At the DFT (PBEsol) level, Mo$_3$WO$_{12}$ (space group Cm) ((001) in-plane biaxial strain of +1.2%) shows a low-frequency dielectric constant of 16.5. At the optB88-vdW level, Sc2SbAs (space group R-3m) shows a density of states within about 0.2 eV of the Fermi energy of 0.181 states/eV per atom and an average Fermi velocity of 6.216 10⁵ m/s. At the hybrid DFT (HSE06) level, Y$_4$Au$_3$Zn (space group P4/mmm) shows an E$_{form}$ of -0.79 eV/atom. According to hybrid DFT (HSE06), Ti$_4$GaSi (space group I422) has a lowest ω$_{opt}$(Γ) (< 0 if imaginary) of 135.6 1/cm.